the (0 0 1) Fe3N2 surface [Pnma, No. 62] (11.0 Å thick film) was studied in HSE06, where its work function equals 4.32 eV.
Within r²SCAN+SOC, the (11-20) As2C2HfTi3 surface [P3m1, No. 156] (8.0 Å thick film) is found to have a work function of 4.21 eV.
Within HSE06, the (100) surface of Ti2MoAl3 [Cmmm] (4.1 Å film) is found to have a work function of 4.37 eV.
the (11-20) In2La2NiPt3 surface [P3m1, No. 156] (11.4 Å thick film) was studied in optB88-vdW, where its work function equals 3.30 eV.
The (110) surface of Rh5Pd [P4/mmm] (7.6 Å film) was studied in PBEsol, where its work function equals 5.24 eV.
Within r2SCAN, a thin film exposing the (110) face of AsRhTi (thickness ≈ 8 Å, indices referred to the ordered cell, Bi substituted for the outermost As) is found to have a work function of 4.09 eV.
Within r²SCAN+rVV10, the (100) surface of ScRh2Si2 [I4/mmm] (5.9 Å film) is found to have a work function of 4.56 eV.
the (1 0 0) NbSc2Si2 surface [P4/mbm, No. 127] (13.7 Å thick film) was studied in PBEsol, where its work function equals 3.64 eV.
Within PBEsol, the (1 1 0) Mg2PdSc2 surface [I4/mmm, No. 139] (6.9 Å thick film) is found to have a work function of 3.44 eV.
Within r2SCAN, the (100) surface of ScSeS [P21] (11.0 Å film) (remark: doubtful: the cell's symmetry or starting geometry may have kept it from a lower structure) is found to have a work function of 4.44 eV.
the (1 0 0) Cu2Pt2Y surface [I4/mmm, No. 139] (5.6 Å thick film) was studied in HSE12s (remark: doubtful), where its work function equals 3.72 eV.
The (100) surface of BaRu2O6 [Pbam] (12.0 Å film) was studied in r²SCAN+D3(BJ)-ATM, where its work function equals 4.72 eV.
The (101) surface of Sc5Zn4Al [P4/mmm] (6.5 Å film) was studied in r²SCAN+rVV10, where its work function equals 3.63 eV.
Within r²SCAN+D3(BJ), the (1 1 0) PdSiTi surface [Pnma, No. 62] (9.7 Å thick film) is found to have a work function of 4.08 eV.
Within r2SCAN, the (10-10) AlGa2Y6 surface [P-62m, No. 189] (6.7 Å thick film) is found to have a work function of 2.91 eV.
Within HSE06, the (10-10) Rh3Ru surface [P63/mmc, No. 194] (9.3 Å thick film) is found to have a work function of 5.04 eV.
Within PBEsol, the (10-10) AuGa3Ge2La3 surface [P-62m, No. 189] (12.6 Å thick film) is found to have a work function of 2.59 eV.
Within SCAN+rVV10, the (0 1 0) Cu2Ti surface [Cmcm, No. 63] (9.0 Å thick film) is found to have a work function of 4.71 eV.
the (1 0 0) Au4GaHf surface [Cmmm, No. 65] (9.8 Å thick film) was studied in HSE06, where its work function equals 4.93 eV.
Within r2SCAN, the (0 1 0) Ca2RuSi2 surface [C2/m, No. 12] (6.4 Å thick film) is found to have a work function of 3.60 eV.
Within HSE06, an As-for-S substitution (As(S)) (next to 1 Ti and 2 Zr) in a sheet of ordered Zr0.75Ti0.25S2 (1 of 24 replaced) (remark: doubtful: the k-mesh, or the interpolation on it, may be too coarse) is found to have a work function of 6.42 eV.
Within TASK, the (110) surface of IrRh4Al5 [P4/mmm] (8.4 Å film) is found to have a work function of 4.69 eV.
Within PBEsol, the (0001) Au6Bi2Ge surface [P-3m1, No. 164] (11.6 Å thick film) is found to have a work function of 4.92 eV.
Within HSE06, the (110) surface of half-Heusler MgPdSb [F-43m] (6.6 Å film) is found to have a work function of 4.36 eV.